Computed values

We ran r²SCAN on the (111) B19 WIr surface and found that its E_vac − EF is 4.9 eV.
We ran GGA-PBEsol on the (107) Hf2Ag surface (No. 139) and found that its E_vac − EF is 3.9 eV.